First-principles data

1. reaction intermediate of PtCl2(CO)2(g) + SiH2Cl2(g) → Pt(SiHCl2)Cl(CO)2(g) + HCl(g), singlet, with only the breaking Pt–Cl and forming Pt–Si bonds present among the reacting bonds: ωB97X-D3(BJ) MBO(Cl–Si) for the longer additional inter-reactant bond 0.16, sum of Hirshfeld charges on the atoms of the first reactant 0.08 e